BN: monolayer hexagonal BN with 2 B and 2 O added, and 1 N removed, structure 2c36cf
functional: our DFT code (PBEsol)
energy from the start: 1.38 eV

BaO5Ra2Ti (P4mm, #99), (110)-oriented surface
functional: r2SCAN meta-GGA
surface energy: 0.66 J/m2

Au Σ11(113) with Be
functional: DFT (PBE)
boundary energy: -0.119 J/m²
work of separation: 1.68 J/m²
segregation energy of the least bound solute: -0.656 eV
boundary expansion: 0.271 Å

MoSe6W2 (Cmcm, #63)
functional: HSE06 hybrid DFT
calculated least direct gap: 1.59 eV

La2ThN3 (I4/mmm), (110) surface
functional: DFT (PBE)
surface energy: 0.67 J/m2

Ba3P4Rb6S16 (P-42m, #111)
functional: r2SCAN+rVV10
magnetic moment: 0.00 μB/atom

Cl2Mo2O5 (P-1, #2)
functional: HSE06 hybrid DFT
calculated least direct gap: 2.88 eV

C3Sn3Ti5 (R3m, #160)
functional: r2SCAN meta-GGA
formation energy: -0.72 eV/atom

Cu(0.05% Zr) alloy with 200 nm grains separated by Σ5(100) twist boundaries
functional: our DFT code (PBE) with saddles
activation energy of the metal in the covered boundary: 1.07 eV
solute left in the grains: 0.014 at%
segregation energy: -0.913 eV
log10 of the lifetime in hours: 4.22

K3RhCl6 (P21/c)
functional: r2SCAN meta-GGA
formation energy: -1.71 eV/atom

TiSnO3 (R3m)
functional: r2SCAN meta-GGA
magnetic moment: 0.00 μB/atom

As2NaRu2 (I4/mmm, #139)
functional: r2SCAN+rVV10
magnetic moment: 0.00 μB/atom

GaSb, doped with 10^19.65 cm⁻³ Ge, grown at 650 °C with anion share 0
functional: HSE (33% exact exchange) defect energies in mass action
log10 of the holes per cm³: 19.65
log10 of the compensating charge per cm³: 15.85
supersaturation: -0.315 eV

O6Si2Ti (C2/c, #15), (110)-oriented surface
functional: band alignment in G0W0 (on r2SCAN's bands)
ionisation energy by G0W0: 9.46 eV

chalcopyrite NaPN2 (I-42d), (001) surface
functional: r2SCAN meta-GGA
surface energy: 1.87 J/m2

AsPdTe (P213, #198)
functional: DFT (PBE)
density: 7.83 g/cm³
energy above competing phases: 23 meV/atom
cohesive energy: 3.33 eV/atom
states at Fermi level: 0.52 per eV per atom

BiPd3 (Pmma, #51)
functional: r2SCAN meta-GGA
volume: 17.3 Å³/atom

CuInS2 containing 10^15 As atoms/cm³, grown at 350 °C, anion richness 1 (0 = anion-poor, 1 = anion-rich) and copper share 1
functional: VASP (PBEsol)
log10 of the holes per cm³: 19.92
log10 of the compensating charge per cm³: 13.66
supersaturation: -0.0873 eV

Fe2LaSi2 (I4/mmm, #139), (001)-oriented surface
functional: PET-MAD
transition-state energy for splitting NH3 by a learned potential, which relaxed the structures: 0.12 eV
adsorption energy of whole NH3 by a learned potential, which relaxed the structures: -0.85 eV
energy of NH3's fragments side by side by a learned potential, which relaxed the structures: -0.44 eV

MoSe2: monolayer MoSe2 with 1 F, 2 Mo, 1 O and 2 H added, structure 4ea026
functional: r2SCAN meta-GGA
energy from the start: -1.26 eV

Ag2O2Pt (P-3m1, #164)
functional: r2SCAN meta-GGA
remark: the magnetic order is undecided
largest atomic moment: 0.17 μB
magnetisation: 0.00 T
size of the spin polarisation at Fermi level: 0.0 %
lead of parallel spins over the best other order: -4 meV per magnetic atom

BaC2O6Zn (R-3, #148)
functional: r2SCAN meta-GGA
density: 4.32 g/cm³
energy above competing phases: 25 meV/atom
cohesive energy: 5.56 eV/atom

NNdOZn (P63mc, #186)
functional: r2SCAN meta-GGA
remark: 4f levels left out
calculated least direct gap: 2.39 eV

AsCuEu2F2 (R3m, #160)
functional: r2SCAN meta-GGA
remark: the magnetic order is undecided
magnetic moment: 2.33 μB/atom

B4Cr3W (Imm2, #44)
functional: r2SCAN meta-GGA
magnetic moment: 0.00 μB/atom

pseudobrookite Ga2O5Ti
functional: evGW0 from r2SCAN
least direct gap by evGW0: 5.82 eV

LiF (Fm-3m)
functional: r2SCAN meta-GGA
formation energy: -3.17 eV/atom
lab value: formation enthalpy = -616 kJ/mol, or -3.192 eV/atom (298 K)

Be3K2S4 (P-4m2, #115), phosphorus substituting for sulfur
functional: the study of a defect (r2SCAN+rVV10, against HSE06's band edges, with one trapped carrier's self-interaction removed)
defect's formation energy in mid-gap, under the growth that favours it: 0.74 eV

GeSi grown at 800 °C with 16% Si and Ga doping of 10^20.11 cm⁻³
functional: our DFT code (r2SCAN)
remark: an upper limit
log10 of the compensating charge per cm³: 12

GeSi grown at 650 °C with 5% Si and Ga doping of 10^20.11 cm⁻³
functional: HSE (25% exact exchange in Si, 33% in Ge) defect energies with mass action
log10 of the holes per cm³: 20.11
supersaturation: -0.215 eV

B2RuS3 (P6322, #182), (10-10)-oriented surface
functional: r2SCAN meta-GGA
surface energy: 0.59 J/m2

Mg3Pd5 (Pbam, #55)
functional: r2SCAN meta-GGA
volume: 15.4 Å³/atom